formula  space group  theory  density of states within about 0.4 eV of the Fermi level [states/eV per atom]
Ba2HfO6Ta  P4/mmm  GGA-PBE  0.195